We ran r²SCAN on Si on Zr's site next to interstitial H in monoclinic ZrO2 (P21/c) (charge -1) (remark: such values missed their lab check, which had only other elements) and found that its initial-state Zr 3d core-level binding-energy shift relative to the perfect crystal (single atom 3.4 Å from the defect center, lower value of the 2 inequivalent sites at that distance) is -0.28 eV, its initial-state Zr 3d core-level binding energy shift relative to the pristine crystal for an atom 3.4 Å from the defect center (higher value of 2 inequivalent site types at that distance) is 0.01 eV, its Zr 3d ΔBE (initial state, defective minus perfect crystal, 2-atom average at 3.5 Å from the defect center) is -0.32 eV and its initial-state shift in Zr 3d core-electron binding energy (ΔCEBE) from its perfect-crystal value, for a single atom 3.6 Å from the defect center is -0.33 eV.